Simulation summary

| crystal | space group | system | functional | remark | segregation energy at the site closest to the fault plane (negative = bound) [eV] | ΔE_seg (most favorable site near the fault, negative = segregation favored) [eV] |
|---|---|---|---|---|---|---|
| Ru | Fm3̄m | substitutional Ca on the Ru site at the (111) intrinsic stacking fault | PBEsol on rescaled r2SCAN geometries (VASP) | not checked against measurements; the reference site may not be converged | 0.757 | -0.140 |